Formula  Space group  Method  K/μ  Longitudinal acoustic velocity [km s⁻¹]  Transverse wave speed c_T [km s⁻¹]  Mean sound speed [km s⁻¹]  θ_D [K]  Amorphous limit of the lattice thermal conductivity [W/m·K]
YBO2Te  Cmc21  r²SCAN  2.41  4.11  2.12  2.38  256  0.61
CuMnFeO4  P4122  r²SCAN+U  2.67  6.85  3.42  3.84  523  1.6